DFT (r2SCAN) predicts that GaRuTa₆ (space group Pm3̄) has a Ga 4p electron count per atom (filled states) of 2.5 and a barycentre of the filled part of the Ga 4p band referenced to the Fermi energy of -3.43 eV.
DFT (r2SCAN) gives Ba₃NiSn₄ (space group Pmmn) a Ba 5p electron count per atom (filled states) of 6.0, a barycentre of the filled part of the Ba 5p band referenced to the Fermi energy of -14.35 eV, a Ni 3d electron count per atom (filled states) of 9.0, a barycentre of the filled part of the Ni 3d band referenced to the Fermi energy of -1.49 eV, a Sn 5s electron count per atom (filled states) of 1.6 and a barycentre of the filled part of the Sn 5s band referenced to the Fermi energy of -7.14 eV.
r2SCAN+rVV10 predicts that Br₅In₂SrTl (space group Cmc2₁) has a Br 4p electron count per atom (filled states) of 5.5 and a band center ε_4p − E_VBM of occupied Br states of -2.49 eV.
r2SCAN+rVV10 predicts that C₄H₅GdN₂O₇S (space group P2₁/c) has an O 2p electron count per atom (filled states) of 4.8, a band center ε_2p − E_VBM of occupied O states of -3.67 eV, a N 2p electron count per atom (filled states) of 3.6, a band center ε_2p − E_VBM of occupied N states of -5.16 eV, a H 1s electron count per atom (filled states) of 0.5 and a band center ε_1s − E_VBM of occupied H states of -7.36 eV.